{"compound": "Hf2In2N", "space_group": "#166", "method": "PET-MAD-S 1.6 (machine-learned potential)", "incompressibility [GPa]": 103}
{"compound": "K4InI5", "space_group": "I4/m", "method": "PET-MAD-S 1.6+D3(BJ) (machine-learned potential)", "incompressibility [GPa]": 14}
{"compound": "HfTa3CN3", "space_group": "Pm-3m", "method": "PET-OMAD-S (machine-learned potential)", "incompressibility [GPa]": 305}
{"compound": "RhAlI6", "space_group": "C2", "method": "SevenNet-0+D3(BJ) (machine-learned potential)", "incompressibility [GPa]": 18}
{"compound": "ordered NbAs0.125P0.875", "space_group": "#35", "method": "hybrid DFT (HSE06)", "incompressibility [GPa]": 206}
{"compound": "InSnI3", "space_group": "#12", "method": "PET-MAD-S 1.6 (machine-learned potential)", "incompressibility [GPa]": 10}
{"compound": "ordered Mg0.5Cd0.5O", "space_group": "#160", "method": "DFT (PBEsol)", "incompressibility [GPa]": 108}
{"compound": "Ga4P3Bi", "space_group": "#160", "method": "DFT (PBEsol)", "incompressibility [GPa]": 65}
{"compound": "MgZrPdAl", "space_group": "#216", "method": "DFT (PBEsol)", "incompressibility [GPa]": 110}
{"compound": "La4Au3Li", "space_group": "#123", "method": "DFT (PBEsol)", "incompressibility [GPa]": 48}
{"compound": "ordered MgCd1.5Zn0.5Sc", "space_group": "#115", "method": "DFT (PBEsol)", "incompressibility [GPa]": 68}
{"compound": "MgHg2STe2", "space_group": "#156", "method": "DFT (PBEsol)", "incompressibility [GPa]": 43}
{"compound": "YV2Al4", "space_group": "I4/mmm", "method": "MACE-MPA-0 (machine-learned potential)", "incompressibility [GPa]": 104}
{"compound": "ZrOsIrAl", "space_group": "#216", "method": "PET-OMAD-S (machine-learned potential)", "incompressibility [GPa]": 220}
{"compound": "Li2PbS3", "space_group": "#44", "method": "DFT (PBEsol)", "incompressibility [GPa]": 32}
{"compound": "Ba6Se3TeS2", "space_group": "#12", "method": "MACE-MPA-0 (machine-learned potential)", "incompressibility [GPa]": 39}
{"compound": "Ti4IrRh3Sb4", "space_group": "#215", "method": "DFT (PBEsol)", "incompressibility [GPa]": 161}
{"compound": "ScZrIn", "space_group": "#107", "method": "hybrid DFT (HSE06)", "incompressibility [GPa]": 83}
{"compound": "CaHfGa", "space_group": "#129", "method": "hybrid DFT (HSE06)", "incompressibility [GPa]": 51}
{"compound": "ordered CuIn0.5Ga0.5O2", "space_group": "#51", "method": "PET-OMat-S (machine-learned potential)", "incompressibility [GPa]": 129}
{"compound": "ScMo5", "space_group": "Cmmm", "method": "DFT (PBEsol)", "incompressibility [GPa]": 220}
{"compound": "Ta3Mo2Co", "space_group": "#123", "method": "EAM (force field)", "incompressibility [GPa]": 196}
{"compound": "InRhTe2", "space_group": "#166", "method": "DFT (PBEsol)", "incompressibility [GPa]": 34}
{"compound": "ordered Hf0.5Zr1.5Ag", "space_group": "#99", "method": "PET-OMAD-S (machine-learned potential)", "incompressibility [GPa]": 102}